Computed values

| Crystal | Space group | Case | Functional | CBM depth below vacuum [eV] |
|---|---|---|---|---|
| monoclinic MgAu$_2$F$_8$ (001) surface | #14 | F-terminated, with F and Au beneath, from the bulk band edges | HSE06 | 6.96 |
| double perovskite Sr$_2$AlTaO$_6$ (311) surface | #225 | terminated by a half-occupied layer of Ta, with SrO$_3$ beneath, from the bulk band edges | HSE06 | 1.36 |
| cubic PbPo (110) surface | #225 | terminated by a half-occupied layer of PbPo, with PbPo beneath, from the bulk band edges | HSE06 | 4.08 |
| PdSeO3 | P21/m | (001) surface, ending in Se over 2 O, from the bulk band edges | r²SCAN+rVV10 | 4.12 |
| Mg8ZnN6 | P63/mcm | (11-20) surface, ending in Mg6N3 over Mg4Zn2N6, from the bulk band edges | r2SCAN | 2.50 |
| orthorhombic Ca$_2$YGaTe$_5$ (100) surface | #36 | Ca$_2$YGaTe$_5$-terminated, with Ca$_2$YGaTe$_5$ beneath, from the bulk band edges | HSE06 | 3.97 |
| tetragonal Ga$_2$SiSe (001) surface | #122 | terminated by a half-occupied layer of Ga, with SiSe beneath, from the bulk band edges | HSE06 | 3.42 |
| hexagonal Zr$_2$N$_2$Se (10-10) surface | #194 | terminated by a half-occupied layer of Se, with ZrN beneath, from the bulk band edges | HSE06 | 4.43 |